DFT results

When tetragonal CsCaBrCl₂ (space group P4/mbm, tetragonal) is calculated with hybrid DFT (HSE06) (remark: doubtful: it includes the strain energy of another functional's geometry), the E_mix (ref. CsCaCl₃ and CsCaBr₃, both P4/mbm) is 1.309 meV per atom.